Calculated properties

BS2F3 (space group C2/c); r²SCAN+rVV10 and r²SCAN; strongest infrared line 1460 cm-1; strongest infrared line's intensity 741 km/mol; total infrared intensity 1721 km/mol; highest polar longitudinal frequency 1513 cm-1